Calculated properties

We ran DFT (PBEsol) on monoclinic NbTa3O10 [Cm, No. 8] and found that its atomic volume is 13.8 A^3/atom.
When neutral Va_Si in orthorhombic LiSi2N3 [Cmc21, No. 36] (vs. pure elements, 36 atoms/cell) is calculated with r2SCAN+D4 (remark: doubtful: it includes the strain energy of another functional's geometry), the formation energy is 11.71 eV.
We ran PET-MAD-S 1.6 (machine-learned potential) on rhombohedral Nb2TaC3 [R32, No. 155] and found that its Voigt–Reuss–Hill shear modulus is 83.78 GPa, its VRH-averaged elastic modulus E is 224.2 GPa, its highest Gamma-point phonon wavenumber of the calculated cell is 554.6 cm-1 and its enthalpy of mixing ΔH_mix from the P-6m2 end members NbC and TaC is -12.96 meV/atom.
When an atomically thin sheet of rhombohedral zirconium nitride iodide [R-3m, No. 166] (2-layer stack) is calculated with optB88-vdW, the VBM depth below vacuum is 5.45 eV.
We ran PBE+D3(BJ) on neutral Br_P in trigonal TiPBr [P3m1, No. 156] (periodic cell with 27 atoms) (remark: doubtful: the moment doesn't fit the electron count, so bands are partly filled on this k-mesh) and found that its net spin magnetization integrated over the cell is 1.778 μB and its maximum local spin moment is 0.284 μB.
We ran DFT-LDA on neutral Va_In (4-fold site) in tetragonal indium(II) telluride [I4/mcm, No. 140] (32-site supercell, μ_In at the In-rich limit) and found that its formation energy is 1.65 eV.
We ran revPBE on tetragonal WZrTe8 [P422, No. 89] and found that its average DOS within approximately ±0.2 eV of the Fermi level is 0.272 states/eV per atom.
When monoclinic AlGa3N4 (010) [Cm, No. 8] (film 6.4 angstroms in thickness) is calculated with DFT (PBE), the surface energy γ is 1.75 J/m².
When tetragonal SnSi2 (110) [I41/amd, No. 141] (film 5.2 angstroms in thickness) is calculated with DFT-LDA, the surface energy γ is 1.14 J/m².
We ran PBE+D3(BJ) on an atomically thin sheet of beta-H2CdO2 (1-layer slab) and found that its VBM depth below vacuum is 4.47 eV.
We ran DFT (PBEsol) on the (100) surface of TaNbN2 [Imm2] (4.4 Å film) and found that its average DOS within approximately ±0.2 eV of the Fermi level is 0.894 states/eV per atom.
We ran DFT (PBEsol) on monoclinic gadolinium orthogallate (001) [C2/m, No. 12] (film 11.6 angstroms in thickness) and found that its magnetic moment is 1.40 μB per atom.